Computed values

- glassy 63.2SiO2–17P2O5–19.9BaO (mol%): r²SCAN+rVV10 (remark: a learned potential made the glass; this method failed its lab check; its conductivities tend to be low) κAF(300 K) 0.569 W/mK, coefficient of thermal diffusivity at room temperature 0.329 mm²/s
- glassy Zn20Sn20O60, Sn-site Ti (Ti_Sn), mean over sites: HSE06 (remark: this method missed its lab check; a learned potential made the glass; only 2 of 6 sites gave a value) vertical level position in the gap measured from EV, charge change -1 to 0 2.53 eV, vertical charge transition level below the CBM, charge -1 to 0 -0.06 eV
- glassy 84.4SnO2–8.7Al2O3–6.9Ga2O3 (mol%): r²SCAN+rVV10 (remark: a learned potential made the glass) volumetric mass density 6.134 g/cm3, E 128.867 GPa, average cation coordination number 5.638, mean bond length 2.024 angstrom, energy of formation ΔEf -1.950 eV atom⁻¹
- glassy Sn33.33O66.67, Cl interstitial (Cl_i), mean over sites: r2SCAN (remark: the same calculation in HSE06 failed its lab check; a learned potential made the glass) trap level Et − Ev (+1/0) 1.40 eV, trap level Et − Ev (0/−1) 0.97 eV, trap level Et − Ev (+1/−1) 1.19 eV